Computed values

When interstitial H in amorphous InGaZnO4 of low density (5.53 g/cm³) is calculated with HISS (remark: a learned potential made the glass; not checked against measurements; some of its traps are shallow in r2SCAN, and may ionise in a larger cell), the standard deviation among samples of the (+1/-1) adiabatic transition level, each charge's most stable site is 0.11 eV. When V_O defect in amorphous In-Ga-Zn oxide, In/Ga/Zn = 1/3/6 is calculated with DFT-r2SCAN (remark: a learned potential made the glass; not checked against measurements; the RPA puts such levels lower in energy), the standard deviation among samples of the (+2/0) adiabatic transition level, each charge's most stable site is 0.11 eV.